First-principles data

* Ca-Ag compound Ca₂Ag₅ [Ibam, no. 72]: DFT-r2SCAN ρ 6.77 g/cm^3, E_hull (compound itself excluded from the hull) 44 meV/atom, atomization energy per atom 2.86 eV atom⁻¹, density of states at the Fermi level 0.38 per eV per atom